Simulation summary

| crystal | space group | functional | average volume per atom [A^3/atom] |
|---|---|---|---|
| Ga₃PBi₂ | No. 44 | LDA | 26.4 |
| CrWO₆ | No. 4 | PET-OMAD-S (machine-learned potential) | 13.0 |